Simulation summary

optB88-vdW//rev-vdW-DF2 predicts that the reaction HCOOH* + F* → HCOO* + HF* on Ru(0001) (remark: not checked against measurements) has a reaction energy (each species adsorbed separately) of -0.28 eV.

rev-vdW-DF2//r²SCAN+rVV10 predicts that the reaction O-H* + MoOCl4 → O-MoOCl3* + HCl at a full inhibitor layer of bis(dimethylamino)dimethylsilane (bound by SiMe2(NMe2)2 + H* → SiC4H12N* + C2H7N; 1.8 per nm²), less one molecule per cell, on a-Al2O3 (7.2 OH/nm²) (1.11 nm² periodic slab model) (remark: not checked against measurements; one patch of a glass that a learned potential made; other bonds change too; the slab has a lower form) has a reaction energy (from the separated reactants to the adsorbed products) of -1.61 eV and a reaction energy (from the separated reactants to the separated products) of -1.14 eV.

HSE06-D3(BJ)//r²SCAN+rVV10 predicts that the ligand transfer F* + GaCl3 → Cl* + GaFCl2, which hands Cl to a top Zr atom (originally bonded to 5 F and 3 O) on fluorinated monoclinic ZrO2(-111), with 18.0 F per nm² (1.33 nm² cell) (remark: not checked against measurements; other bonds change too; the starting site has a lower form; the surface is metastable, as it has a lower form) has a reaction energy (from the separated reactants to the separated products) of 0.70 eV, a reaction energy (from the separated reactants to the adsorbed products, before desorption) of -0.68 eV and a desorption energy of the gaseous product of 1.39 eV.

rev-vdW-DF2 predicts that HCO* dissociation to CO* + H* at the (111) surface of nickel (remark: not checked against measurements) has a reaction energy (each species adsorbed separately) of -1.26 eV.

r²SCAN on r²SCAN+rVV10 geometries predicts that the reaction Si-O + HF → Si-F + H-O of one molecule with one Si-O bond in SiO2 in non-crystalline form (for one 1.62 Å Si–O bond chosen for its low-energy transition state, attacked Si coordinated by 4 O, leaving O by 2 Si, Si–O–Si angle 128°) (remark: the same calculation in r2SCAN+rVV10 missed its lab check on reaction energies; a learned potential made the glass) has a reaction energy (from the free gas and the empty glass, negative if favourable) of -0.16 eV.

rev-vdW-DF2 predicts that CH2N* dissociation to HCN* + H* at the (110) surface of tungsten (remark: not checked against measurements) has a reaction energy (each species adsorbed separately) of -0.84 eV.

r²SCAN+rVV10//rev-vdW-DF2 predicts that decomposition of adsorbed HCOOH to adsorbed HCO and adsorbed OH on the Mo(321) surface (remark: not checked against measurements) has a reaction energy (each species adsorbed separately) of -1.98 eV.

r²SCAN+rVV10//rev-vdW-DF2 gives hydrogen transfer from adsorbed SiH2F to the Si-terminated (10-11) surface of hexagonal MoSi2 to form adsorbed SiHF (remark: not checked against measurements; the surface itself rearranges; a pose with a barely broken bond is lower) a reaction energy (each species adsorbed separately) of -0.60 eV.

r²SCAN+rVV10 predicts that the reaction [C6H13S]* + Hf(NMe2)4 → NMe2* + [C6H13S]Hf(NMe2)3 (Hf(NMe2)4 = tetrakis(dimethylamido)hafnium) at a full inhibitor layer of hexanethiol (bound by HexSH + OH* → C6H13S* + H2O; 4.2 per nm²) on amorphous HfO2 with 6.7 OH per nm² (1.19 nm² cell) (remark: not checked against measurements; in the adsorbed product the ligand only bridges to the surface; one patch of a glass that a learned potential made) has a reaction energy (from the separated reactants to the adsorbed products) of 1.20 eV.

RPBE//rev-vdW-DF2 gives the reaction Ta(CH3CH(CH2)CH3)I4* → TaI4* + CH3CH(CH2)CH3* on Al-terminated Al3Ta(110) (remark: this method puts whole depositions too far uphill) a reaction energy (each species adsorbed separately) of -1.45 eV.

rev-vdW-DF2 predicts that the surface step Rh(C2H5)Cl2* + H* → RhCl2* + C2H6* on the Al/Rh-terminated (110) face of RhAl (remark: this method puts whole depositions too far uphill) has a reaction energy (each species adsorbed separately) of -0.38 eV.

r²SCAN+rVV10//rev-vdW-DF2 gives the dissociation of SiHN(C(CH3)(NCH(CH3)2))(CH(CH3)2)* into iPr-amd* and SiH* on the Co(0001) surface (iPr-amd: N,N'-diisopropylacetamidinate) (remark: not checked against measurements; its magnetic state may differ from rev-vdW-DF2's) a reaction energy (each species adsorbed separately) of -0.07 eV.

optB88-vdW//r²SCAN+rVV10 predicts that the reaction ZnEt2 → ZnEt* + Et* (ZnEt2 = diethylzinc) on clean TiN (100) facet (1.16 nm² periodic slab model) (remark: not checked against measurements) has a reaction energy (from the separated reactants to the adsorbed products) of -0.40 eV.

rev-vdW-DF2 predicts that the cleavage of adsorbed SiF2I2 into adsorbed SiFI2 and one F adatom on the Si-terminated (021) face of TiSi2 in the C49 structure (lattice constants ordered a < c < b) (remark: not checked against measurements) has a reaction energy (each species adsorbed separately) of -0.63 eV.

HSE06-D3(BJ)//r²SCAN+rVV10 predicts that the etch step (*N)3SiF + H2O(g) → (*N)2SiF(OH) + *NH (H2O breaking the Si-N back bond) on amorphous Si3N4 with 4.3 NH2 and 4.3 NH per nm² (at a site where one Si atom starts bonded to F at 1.59, N at 1.73, N at 1.76, N at 1.78 Å, 1.16 nm² cell) (remark: not checked against measurements; its edge-sharing tetrahedra may be unusually reactive; one patch of a glass that a learned potential made; one site of one small amorphous model; the surface is metastable, as it has a lower form) has a reaction energy (from the separated reactants to the product) of -1.55 eV.

ωB97M-V//r²SCAN+rVV10 with a CCSD(T) cluster correction predicts that the reaction CH3* → CH2* + H* (decomposition of an adsorbed fragment; the group's H moves to a surface Si atom that is two bonds from its site) at two neighbouring top atoms (Si-CH3 and bare Si) on 4H-SiC(0001) with H on all other sites (0.98 nm² simulation cell) (remark: not checked against measurements) has a reaction energy of 0.52 eV.